Simulation summary

With LAK, we obtain for B2 ScCu in Pm3̄m (remark: not checked against measurements) an AFS (sum of spin-up and spin-down) of 34.5 Å⁻², a Fermi velocity averaged over the Fermi surface of 6.15 ×10⁵ m/s and a Fermi-level DOS per atom of 0.613 states/(eV atom).
Calculations on the gas-phase reaction Al(N(CH3)2)2(dmap) → Al(CH3NCH2CH(CH3)O)(N(CH3)2)2 + CH3 (dmap: 1-dimethylamino-2-propoxide) with r2SCAN+rVV10//PBE0-D3(BJ) (remark: not checked against measurements) yield an enthalpy of reaction at 298 K of 255.2 kJ/mol.
Calculations on the reaction SiH4(g) → SiH3* + H* (dissociative adsorption; SiH3 goes to the As atom and H to the Si atom) at the two atoms of one dimer (bare Si and bare As) on clean Si(001)-2×1 (2.36 nm² cell) with r2SCAN+rVV10 (remark: this method missed its lab check on barriers) yield an energy barrier measured from the adsorbed state of 0.35 eV, a TS energy vs. separated reactants of 0.29 eV, a reverse barrier of 1.55 eV and an overall barrier height, largest energy difference between any state and a later, higher one of 0.35 eV.
Calculations on the Ti–Tl pair (neutral atoms, isolated) (lowest electronic state found, relative to the separate atoms) with scalar-relativistic Hartree-Fock (remark: not checked against measurements; lacks spin-orbit coupling, which matters here) yield a pair potential V(r) at r = 1.6 Å of 20.45 eV, a pair potential V(r) at r = 1.8 Å of 10.02 eV, a pair potential V(r) at r = 2 Å of 4.761 eV, a pair potential V(r) at r = 2.2 Å of 2.163 eV and a pair potential V(r) at r = 2.4 Å of 0.942 eV.
Calculations on SiMe2(NMe2)2 adsorbed on Ru(0001), with a full layer of H in fcc hollows (coverage 0.99 per nm², intact) with rev-vdW-DF2 (remark: not checked against measurements; at best metastable, as a reacted form is lower in r2SCAN+rVV10) yield an E_slab+ads − E_slab − E_ads,free of -0.60 eV.
With optB88-vdW//rev-vdW-DF2, we obtain for splitting of Ti(C₆H₆)₂* into Ti(C₆H₆)* and C₆H₆* on Al-terminated γ-TiAl(110) (remark: the same calculation in rev-vdW-DF2 missed its lab check; the saddle is mainly another motion than the bond's breaking) an activation energy from the adsorbed reactant of 1.06 eV and a saddle-point energy with respect to the gaseous reactant of 0.23 eV.
With DFT-HSE06, we obtain for wurtzite AlN with In on 4.17% of the cation sites and Lu on 4.17% of the cation sites (stress-free, one quasi-random Al44In2Lu2N48 cell) (remark: not checked against measurements) a unit-cell edge length a of 3.149 angstrom and a cell length c of 5.020 angstrom.
With PBEsol on HSE06 geometries, we obtain for the complex formed by an aluminum-for-gallium substitution and a gallium vacancy in β-Ga₂O₃ (charge -1, spin 1, on the Ga site with 4 O at a mean 1.84 Å and the Ga site with 4 O at a mean 1.84 Å, about C2h symmetry, nucleus: Ga with 4 O at 1.82 to 1.86 Å, 4.28 Å from the atom with the most spin, mean of 2 alike) (remark: the isotropic part lacks core polarization) an isotropic hyperfine parameter a(⁶⁹Ga) of -3.73 MHz and a dipolar hyperfine coupling T(⁶⁹Ga) (A∥ = A_iso + 2T) of 0.23 MHz.
With DFT-HSE06, we obtain for a carbon-for-lanthanum substitution in hexagonal La₂O₃ (charge +3, spin 1, about C1 symmetry, nucleus: O with 5 La at 2.58 to 2.81 Å and 3 O at 2.73 to 2.92 Å, 4.26 Å from the atom with the most spin) (remark: a lower, rearranged state exists; not fully relaxed) an isotropic part of the ¹⁷O hyperfine tensor of -21.8 MHz, a ¹⁷O anisotropic hfi parameter (A∥ − a)/2 of -63.8 MHz, a ¹⁷O CQ of -15.6 MHz, a quadrupole asymmetry parameter of 0.00, an atomic spin population (Voronoi partitioning) of 0.888 electrons and a PAW-sphere s spin population of the atom of 0.012 electrons.
Calculations on the complex formed by a zirconium-for-hafnium substitution and hydrogen at an interstitial site in monoclinic HfO₂ (net spin 0 μB at charge +1 and 1 μB at charge 0) with DFT-HSE06 (remark: one charge is never the lowest (negative U); the host also self-traps holes; such energies were too low in their lab check) yield an Eem^vert (h⁺ capture, initial q = 0) of 4.18 eV.
Calculations on Ti in place of Ga at the 180° domain wall on (10-10) in wurtzite GaN (the zigzag inversion boundary IDB*, charge +1, one defect per 99 Å² of wall, wall moving held flat) with LDA on r2SCAN+rVV10 geometries (remark: not checked against measurements) yield a ΔE‡ for motion of the undefected domain wall, same area of wall of 3.459 eV.
Calculations on an O atom (bonded to 2 In, 1 Ga and 1 Zn; 3.74 Å from the defect) at interstitial H (charge -1; as a hydroxyl; nearest metals Ga at 2.5 Å, Zn at 2.6 Å, Zn at 2.6 Å, In at 2.6 Å and Zn at 2.7 Å) in amorphous indium gallium zinc oxide with an atomic ratio of In:Ga:Zn = 1:1:4 with HSE06 on r2SCAN geometries (remark: such values missed their lab check; a learned potential made the glass; it may ionize in a larger cell; metals trap two of the electrons, and in HSE06 such forms are almost never as stable as charge +1) yield a nuclear quadrupole coupling constant C_Q of ¹⁷O of 1.99 MHz.
Calculations on the Ni adatom on Ni/Si-terminated δ-Ni2Si(001) (ideal cut, lowest-energy termination) with RPBE + transition-state theory with r2SCAN vibrations (remark: the same calculation in r2SCAN missed its lab check on pure metals' adatoms; this ideal face wouldn't be stable in equilibrium) yield a log₁₀(D⊥ / cm² s⁻¹) of the defect at 300 °C, perpendicular to [010] of -10.5.
Calculations on an Sn atom dissolved interstitially in amorphous Si₃N₄ (charge 0, mean over cells' lowest sites) with r2SCAN+rVV10 on r2SCAN geometries (remark: not checked against measurements; a learned potential made the glass; the guest binds to a flaw of the glass in some cells) yield a solution energy with respect to elemental bulk Sn of 1.76 eV and an E_sol vs. isolated Sn atom of -1.62 eV.
With optB88-vdW//rev-vdW-DF2, we obtain for SiH₃ adsorbed on Si-terminated C54 TiSi₂(111) with 8.8 × 10¹⁴ atoms/cm² of predeposited Si (1.36 nm² cell) (remark: the same calculation in rev-vdW-DF2 missed its lab check on clean surfaces) a ΔEf [SiH₄(g)/H₂(g) reference] of -0.55 eV and a ΔΔE_ads vs. clean surface (positive = weaker binding) of -0.21 eV.
With r2SCAN+rVV10, we obtain for the reaction HCl(g) → HCl(surface, split or whole) on initially bare amorphous Al2O3, after adsorbing 5.4 HCl per nm² (1.11 nm² cell) (remark: not checked against measurements; a rebuilt layer, which a real surface needn't reach; one patch of a glass that a learned potential made) a mean reaction energy between zero coverage and this coverage of -1.50 eV and an average reaction energy from 2.7 per nm² to this coverage of -0.96 eV.